Compound  Symmetry  System  Method  Remark  Result
Al(C2H5)3 on Al/Ni-terminated NiAl(110) with preadsorbed acac (2.4 nm⁻²)  -  1.64 nm² cell, acac: acetylacetonate  rev-vdW-DF2  -  net Bader charge of the adsorbate -0.02 e; change in surface work function after adsorption 0.87 eV; highest-frequency harmonic mode of the adsorbate 2978 cm⁻¹
Ni(iPr-dad)2 adsorbed on Ni/Si-terminated NiSi(010) (axes b < a < c)  -  iPr-dad: 1,4-diisopropyl-1,4-diazabutadiene  rev-vdW-DF2  this method missed its lab check on binding energies  adsorption Gibbs free energy ΔG_ads(T, p) at T = 200 °C and p = 10 Pa, harmonic approximation -1.66 eV; adsorption Gibbs free energy ΔG_ads(T, p) at T = 300 °C and p = 10 Pa, harmonic approximation -1.31 eV; adsorption Gibbs free energy ΔG_ads(T, p) at T = 400 °C and p = 10 Pa, harmonic approximation -0.97 eV
Si(100)-(2×1) fully covered by NH2–Si–Si–H dimers, all oriented the same way within the row  -  etch step (*Si)2(*SiH)Si(NH2) + HCl(g) → (*Si)2(*SiH)SiCl + NH3(g) (HCl replacing NH2), 1.18 nm² slab model  HSE06-D3(BJ)//r2SCAN+rVV10 with a ωB97M-V cluster correction  r2SCAN+rVV10 missed its lab check on barriers; a higher saddle may lie on the way; the saddle covers only a later part of the step; the saddle covers only part of the step  backward barrier from the surface-bound products 0.48 eV
(10-10) surface of AlN with one NH2 group bound to each outermost aluminum atom and one hydrogen atom to each outermost nitrogen atom  -  N atom (in C4H13N2Si; bonded to 2 C and Si; accepting an H bond from N; one of 2 alike) of the adsorbed product of the step N-H* + SiH(NMe2)3 → N-SiH(NMe2)2* + HNMe2, 1.08 nm⁻² coverage  PBEsol ΔSCF on r2SCAN+rVV10 geometries  not checked against measurements; the product may have lower forms  N 1s XPS chemical shift vs. gas-phase SiH[N(CH3)2]3 (N bonded to 2 C and Si) -1.17 eV
CH3_ad on the CoAl(110) facet terminated by both Al and Co and already bearing Al(CH3) at a surface density of 7.7 nm⁻²  -  lateral cell area: 0.91 nm²  RPBE//rev-vdW-DF2  the same calculation in rev-vdW-DF2 missed its lab check on clean surfaces  adsorption energy E_ads (negative = bound) 0.11 eV; E_ads − E_ads(clean surface), positive if weaker 1.80 eV
Hf0.25Zr0.75O2:La (Pca2₁, 6.25% cation-site substitution, 1.56% of O sites vacant for charge balance)  -  cell relaxed to zero stress, single Zr23Hf7La2O63 SQS, lowest-energy polarization inversion path found with no imposed uniformity, 32 f.u.  DFT (PBEsol)  not checked against measurements  switching barrier Eb 31.4 meV per formula unit
hydroxylated (101) face of α-cristobalite SiO2 with 4.9 OH nm⁻² present as single silanols  -  band of the bend of CH bonded to two C and Hf (mixed with the C-C stretch of CH bonded to two C and Hf; the highest in wavenumber of 6 such; 4 modes per cell) at the reacting site after the step O-H* + HfCp2Me2 → O-Hf(C5H5)2Me* + CH4, A_cell = 1.6 nm²  r2SCAN+rVV10  such values missed their lab check in r2SCAN+rVV10; the product may have lower forms  harmonic frequency ω of the band's lowest-frequency mode 1461 cm⁻¹; maximum harmonic wavenumber among the band's modes 1472 cm⁻¹
InGaZnO4 quenched into the amorphous state at 3 K ps⁻¹  -  O atom (neighbours Ga at 1.88 Å (which has 4 O), Ga at 1.88 Å (5 O), In at 2.07 Å (5 O); 3.93 Å from the defect) at an O vacancy (charge 0; the missing O was bonded to 2 In, 1 Ga and 1 Zn; nearest metals Zn at 1.5 Å, In at 1.9 Å, Ga at 2.1 Å, In at 3.0 Å and Ga at 3.6 Å)  r2SCAN with a full core hole  such values missed their lab check; a learned potential made the glass; includes a lasting rearrangement of the glass  chemical shift of the O K absorption edge onset vs. the same atom with the defect absent 0.23 eV; shift of the intensity-weighted mean energy of the O K-edge absorption vs. the same atom with the defect absent -0.02 eV
prereactive complex in the gas-phase abstraction reaction of Br atoms with In(CH3)3 forming In(CH2)(CH3)2 and HBr  -  doublet spin state  r2SCAN-D4//ωB97X-D3(BJ)  not checked against measurements  298 K enthalpy referenced to the isolated reactants -158.7 kJ/mol
initially clean SrO-terminated tetragonal SrTiO3(001) slab with 0.8 HCl per square nanometre adsorbed  -  A = 1.21 nm² per surface cell  RPBE//r2SCAN+rVV10  -  shift of the vacuum level from the unmodified surface, relative to the potential deep in the slab 1.08 eV
α-Ga2O3  R-3c  Ba on Ga's site  DD-RSH-CAM  this method missed its lab check on levels  emission FWHM at 300 K for electron capture in charge state 0 0.78 eV
wurtzite GaN  P63mc  Li on Ga's site next to Si on Ga's site, charge 0, spin 1/2, about Cs symmetry, nucleus: N with 4 Ga at 1.95 Å, 3.0 Å from the atom with the most spin  PBEsol on HSE06 geometries  -  ¹⁴N isotropic hyperfine coupling constant 2.70 MHz; dipolar hyperfine coupling T of ¹⁴N (A∥ = A_iso + 2T) 2.75 MHz; e²Qq/h (¹⁴N) 0.28 MHz; Voronoi spin population of the atom 0.051 electrons
hafnium(IV) oxide (HfO2)  Pca21  (Ti_Hf–V_O) defect complex, charge -2, spin 1, on the O site with 4 Hf at a mean 2.18 Å, about C1 symmetry, nucleus: O with 2 Hf at 2.04 Å and 1 Ti at 2.19 Å, 2.19 Å from the atom with the most spin  DD-PBE0 on HSE06 geometries  the electron may be partly the host's own  Fermi contact hyperfine coupling a_iso of ¹⁷O 2.51 MHz; ¹⁷O anisotropic HFCC A_aniso (A∥ = A_iso + 2A_aniso) 0.35 MHz; Voronoi spin population of the atom 0.028 electrons
the reaction H2* → 2 H* on Ru(10-15) precovered with 2.4 Me-amd per nm²  -  1.69 nm² cell, Me-amd: N,N'-dimethylacetamidinate  harmonic transition-state theory on r2SCAN+rVV10//rev-vdW-DF2  the same calculation in rev-vdW-DF2 missed its lab check on clean surfaces' barriers; any barrier to entering the layer is left out  decadic logarithm of the reactive sticking coefficient at 300 °C in the absence of blocking by the layer 0.0
polar o-phase (Pca21) Hf0.5Zr0.5O2 (101) film with 8 layers of metal ions and vacuum on both sides  -  polar c axis, alternating Hf and Zr planes, under -3% biaxial strain, clean surfaces  PBEsol on r2SCAN+rVV10 geometries  not checked against measurements; it may have no barrier to the lower form; only metastable  E_vac(P+ face) − E_vac(P− face) -2.27 eV
hydroxylated rutile SnO2(110) with surface densities of 4.7 terminal and 4.7 bridging OH per nm²  -  Ga atom (in C2H5Ga; bonded to C, and to 4 O of the surface) of the adsorbed product of the step O-H* + O-GaEt2* → (O)2GaEt* + C2H6 (earlier: GaEt3 binds at O-H and loses Et as C2H6), 0.78 nm⁻² coverage  HSE06 ΔSCF on r2SCAN+rVV10 geometries  not checked against measurements; the product may have lower forms  gallium 2p3/2 core-level binding-energy shift relative to gas-phase TEG Ga bonded to 3 C 0.39 eV
gas-phase reaction TiBr4 + PH3 → Ti(PH2)Br3 + HBr  -  -  ωB97X-D3(BJ)  -  molar activation entropy from infinitely separated reactants along the singlet reaction path at 1 bar and 298 K -132.2 J/(mol K); zero-point energy of the singlet transition state relative to the separated reactants -3.5 kJ/mol
RhSi  Pnma  randomly placed Rh atoms on Si sites, 12.0 per 100 lattice sites, or 24% of the Si sites, atoms at rest, averaged over directions  PBEsol + Kubo-Greenwood  may be somewhat high, as the method gives the perfect crystal a resistivity too; the host has few or slow carriers, so it may be off severalfold; the lattice partly rebuilt itself on relaxing; a cell changed shape, which a film might not allow; not fully relaxed  electrical resistivity in the T → 0 limit 178 micro-ohm cm; ρ_res/c (c = defect concentration) 15 μΩ cm per % of sites
α-aluminum(III) oxide  -  (Ca_Al–Zr_Al) defect complex, charge +1, spin 1/2, about C1 symmetry, nucleus: Zr with 6 O at 2.01 to 2.09 Å, part of the defect, 5.37 Å from the atom with the most spin  hybrid DFT (HSE06)  -  quadrupole interaction constant eQV_zz/h for zirconium-91 -27.5 MHz; ηQ 0.06; Voronoi spin population of the atom 0.000 electrons
fluorinated bixbyite In2O3(111), with 3.4 bridging F per nm²  -  recoil ejection of O from the surface, kick along the outward normal to the O atom, which has 4 O-In bonds to the surface and lies 1.83 Å below the highest atom, 1.78 nm² cell at 0 K  r2SCAN molecular dynamics  not checked against measurements; from the kinematics of one elastic head-on hit from behind, so not a sputtering threshold  min. He ion impact energy for threshold recoil 12.4 eV; min. Ne ion impact energy for threshold recoil 8.07 eV; min. Ar ion impact energy for threshold recoil 9.75 eV; min. Kr ion impact energy for threshold recoil 14.8 eV; min. Xe ion impact energy for threshold recoil 20.6 eV; minimum incident electron energy to transfer the threshold recoil energy 55.1 keV
Al2O3 on Al0.25Ga0.75N(0001)  -  Al atom (bonded to 3 N at 1.80 to 1.82 Å; 2.4 Å from the defect's centre; 3.3 Å into the Al0.25Ga0.75N from the interface at the Ga face (0001) of Al0.25Ga0.75N) at an N vacancy (charge +3; 4.0 Å into the Al0.25Ga0.75N from the interface at the Ga face (0001) of Al0.25Ga0.75N) in a stack  HSE06 ΔSCF  atoms' shifts narrowly missed their lab check; one small model of the interface; the glass has partly ordered; the frozen core made Al's shifts 12% off in test molecules  Al 2p binding energy shift with respect to the same atom without the defect 1.90 eV
bare RuAl(110) surface  -  ordered monolayer of the phosphonic acid C10H6F17O3P (R-PO(OH)2 → RPO3H* + ½ H2, R = 1H,1H,2H,2H-perfluorodecyl), 3.19 molecules/nm², 2 per cell  r2SCAN+rVV10 on rev-vdW-DF2 geometries  this kind of calculation missed its lab check; r2SCAN+rVV10's magnetism here may be an artefact; such changes were mostly too negative  coating-induced work function change -0.13 eV
TiSi2O6 glass  -  one He atom, most favorable site in one cell, center to nearest glass atom 3.04 Å before insertion, shortest contact after insertion 3.03 Å for He–O  r2SCAN on r2SCAN+rVV10 geometries  not checked against measurements; a learned potential made the glass  incorporation energy E_inc (free-gas reference, negative means bound) 0.00 eV
single hydrogen atom at an oxygen vacancy site in amorphous In-Si-Zn oxide, cation ratio In:Si:Zn = 3:1:2  -  site average  HSE06 + transition-state theory with r2SCAN prefactors  a learned potential made the glass; not checked against measurements  log10 of the hop rate (s⁻¹) for the lowest-barrier jump of metal-bound H to form a hydroxyl, charge state +1, 100 °C -0.1; log10 of the hop rate (s⁻¹) for the lowest-barrier jump of metal-bound H to form a hydroxyl, charge state +1, 250 °C 3.7; log10 of the hop rate (s⁻¹) for the lowest-barrier jump of metal-bound H to form a hydroxyl, charge state +1, 400 °C 5.9
Bi-substituted diamond (Fd-3m, Bi/(Bi+C) = 1.56%, Bi content 2.8×10²¹ cm⁻³)  -  neutral dopants in a periodic supercell, undoped r2SCAN lattice parameters, without SOC  HSE06 on r2SCAN geometries  not checked against measurements  computed band gap of the pristine host 5.295 eV
monoclinic Hf0.5Zr0.5O2 of space group P21/c doped with Y at a 6.25% cation-site fraction and H at a 3.12% anion-site fraction  -  no applied stress, one SQS realization with cell contents Hf15Zr15Y2O62H2  DFT-LDA  not checked against measurements  relative energy with respect to the ferroelectric Pca2_1 phase -35.7 meV per formula unit
Ta  Im-3m  Ar migration by the interstitial mechanism, under 1 bar of Ar, as if the solution stayed dilute and no compound formed  r2SCAN+rVV10 + harmonic transition-state theory on rescaled r2SCAN geometries and vibrations  not checked against measurements  log10 permeability in atoms/(m·s) at 100 °C -108.5; log10 permeability in atoms/(m·s) at 400 °C -53.4; log10 permeability in atoms/(m·s) at 800 °C -27.8
AlN (wurtzite), Be content 12.5% and Sn content 12.5% of cation sites  -  zero stress, one Al36Be6Sn6N48 SQS supercell, coherent switching path through the planar layered-hexagonal structure  r2SCAN+rVV10  -  volume per cation at the transition state 20.27 Å^3; ratio of lattice constants c/a at the transition state 1.324; computed energy gap (at the transition state) 1.8 eV
nitrogen incorporated in place of oxygen in an amorphous Ga-Zn-O network (Ga-to-Zn ratio of 5 to 1)  -  O site, originally CN = 3 with r(O–Ga) = 1.84, 1.88, 1.90 Å  DFT (r2SCAN)  a learned potential made the glass; not checked against measurements, and a related check on crystals missed; a single hole may be bound too weakly; one site in one model  effective electron–electron correlation energy U 0.74 eV
amorphous HfO2/amorphous In3GaZn2O8 heterostructure  -  O atom (bonded to 3 Ga at 1.87 to 2.00 Å and 1 Zn at 2.29 Å; 2.5 Å from the defect's centre; 4.9 Å into the amorphous In3GaZn2O8 from the interface) at an O vacancy with added F (charge +1; 2.8 Å into the amorphous In3GaZn2O8 from the interface) in a stack  HSE06 ΔSCF  atoms' shifts narrowly missed their lab check; one small model of the interface  ΔBE(O 1s) vs. the interior mean of defect-free amorphous In3GaZn2O8 1.30 eV
a-InGaZnO (In:Ga:Zn = 1:3:2)  -  Ga atom (bonded to 5 O; 3.22 Å from the defect) at an O vacancy (charge 0; the missing O was bonded to 1 Ga and 3 Zn; nearest metals Zn at 1.2 Å, Ga at 1.4 Å, Zn at 3.0 Å, Zn at 3.2 Å and Ga at 3.2 Å)  DFT (r2SCAN)  such values missed their lab check; a learned potential made the glass; includes a lasting rearrangement of the glass  ⁷¹Ga quadrupole coupling constant (C_Q) -15.9 MHz; asymmetry parameter η of the electric field gradient tensor 0.61
a free-standing (100) film of 6 cation layers cut from polar orthorhombic (Pca21) ZrO2  -  polar axis c, 1×2 cell, bare, doped with 2 Sc for Zr and 1 O vacancy per 51 Å² cell, dopants in the middle layers  LDA on r2SCAN+rVV10 geometries  not checked against measurements; includes a rearrangement of a face  solution energy of Sc taking up bixbyite Sc2O3 and giving off monoclinic ZrO2 0.515 eV per Sc; absolute value of the change in the vacuum potential jump on dopant incorporation 0.17 eV